DFT results

compound & symmetry & theory & ΔH$_f$ [eV atom⁻¹] \\
\hline
ZrFeCo$_4$ & F$\bar{4}$3m & MACE-MPA-0 (machine-learned potential) & -0.16 \\
FeCo2Sb & I4/mmm & GGA-PBEsol & 0.03 \\
Cu$_2$ZnPbS$_4$ & I$\bar{4}$2m & PET-OMAD-S (machine-learned potential) & -0.38 \\
K$_2$HSeI & P2$_1$/m & GGA-PBEsol & -1.06 \\